Simulation summary

Crystal, Space group, Case, Method, Remark, Isotropic ¹⁷⁷Hf hyperfine coupling a [MHz], Axial ¹⁷⁷Hf hyperfine coupling b (A∥ = a + 2b) [MHz]
monoclinic HfO2, P21/c, "Fe interstitial, charge -1, spin 1/2, about C1 symmetry, nucleus: Hf with 7 O at 2.04 to 2.25 Å, 4.43 Å from the atom with the most spin", DD-PBE0 on HSE06 geometries, "hardly checked against measurements for such a metal; the orbital term is left out, and may be large; the isotropic part lacks core polarization", 10.7, 0.87